- Mo$_{2}$RuSe$_{4}$ [P$\bar{1}$, no. 2]: r2SCAN meta-GGA electrons per atom (filled shells, Ru 4d) 7.0, band centre from the valence band top (filled shells, Ru 4d) -3.00 eV, electrons per atom (filled shells, Mo 4d) 5.1, band centre from the valence band top (filled shells, Mo 4d) -2.84 eV, electrons per atom (filled shells, Se 4p) 4.3, band centre from the valence band top (filled shells, Se 4p) -3.28 eV